Q: What does HISS give for O-site vacancy in a low-density amorphous InGaZnO₄ model (5.53 g/cm³) (168-atom sample no. 7) (remark: a learned potential made the glass; not checked against measurements; corrected for the glass's own relaxation)?
A: The +2/0 transition level depth below the conduction band edge, from the global-minimum site of each charge state is 0.20 eV.